DFT results

Q: What does DFT-r2SCAN give for monoclinic Na5NpS5 (C2/m, #12)?
A: The magnetic moment per atom is 0.00 Bohr magnetons per atom.

Task: estimate the DFT-r2SCAN result for Ti6PtSb (Pm-3).
Answer: magnetic moment per atom 0.00 Bohr magnetons per atom

Task: estimate the DFT-r2SCAN result for tetragonal Sc5GaAl2 (I4/mcm, #140).
Answer: magnetic moment per atom 0.00 Bohr magnetons per atom

Task: estimate the DFT-r2SCAN result for orthorhombic Ni3Pt (Cmcm, #63).
Answer: magnetic moment per atom 0.66 Bohr magnetons per atom
When Ni0.75Pt0.25 (alloy) is measured, the saturation moment per atom is 0.44 μB.

Task: estimate the DFT-r2SCAN result for Sc4MgZn (P4/mmm).
Answer: magnetic moment per atom 0.00 Bohr magnetons per atom

Task: estimate the DFT-r2SCAN result for BaCuZnF7 (P21/c).
Answer: magnetic moment per atom 0.00 Bohr magnetons per atom

Q: What does r2SCAN+U give for trigonal NaFeCrF6 (P321, #150)?
A: The magnetic moment per atom is 0.56 Bohr magnetons per atom.

Task: estimate the r2SCAN+U result for monoclinic Rb3AgNi2F9 (C2/m, #12).
Answer: magnetic moment per atom 0.00 Bohr magnetons per atom